formula; space group; system; theory; remark; result
IrB3; P-6m2; -; HSE06; -; density of states within about 0.4 eV of the Fermi level 0.303 states/eV per atom
KLiO; Cmce; (001) surface, 12.8 Å film; HISS; doubtful: it includes the strain energy of another functional's geometry; surface energy 0.9 J/m2